Compound & System & Functional & Remark & Result \\
\hline
polar orthorhombic (Pca21) HfO2 with Sr on 3.12% of the cation sites and compensating vacancies on 1.56% of the O sites & clamped to the polar phase's (111) plane at -3% biaxial strain, in its own lowest orientation, one quasi-random Hf31SrO63 cell & r2SCAN+rVV10 & - & cell volume normalised by the number of cation sites 32.20 Å³; average in-plane normal stress, (σ$_1$ + σ$_2$)/2, tension positive -13.3 GPa \\
amorphous SiOCN with 11% H (modelled as Si40O40N18C10H14) & reaction Si-N + H2 → Si-H + H-N of one molecule with one Si-N bond, mean over 3 typical bonds & rev-vdW-DF2 on r2SCAN+rVV10 geometries & barely checked against measurements; the glass is a bond-switching model; probably about 0.2 eV too low, to judge by coupled cluster on molecules; at some sites the attacked bond doesn't fully break; at some sites a higher saddle may lie on the way & transition-state energy relative to the gas-phase molecule and pristine glass 2.57 eV; barrier height from the molecule's lowest-energy configuration adjacent to the bond 1.67 eV \\
Co/Si-terminated CoSi(100) with adsorbed CH$_3$C(O)CHC(CH$_2$)O & - & rev-vdW-DF2 & this method missed its lab check & formation energy (gas-phase references: CH$_4$, H$_2$O, H$_2$) 3.93 eV \\
amorphous mixed oxide of indium, gallium and zinc in the atomic proportions 5:1:3 & Zn atom (bonded to 4 O; 3.35 Å from the defect) at interstitial H (charge -1; as a hydroxyl; nearest metals Ga at 2.4 Å, In at 2.4 Å, In at 2.7 Å, Ga at 2.9 Å and In at 2.9 Å) & LAK on r2SCAN geometries & such values missed their lab check; a learned potential made the glass; the structure isn't a minimum in HSE06; metals trap two of the electrons, and in HSE06 such forms are almost never as stable as charge +1; includes a lasting rearrangement of the glass & QCC C_Q for Zn-67 13.0 MHz \\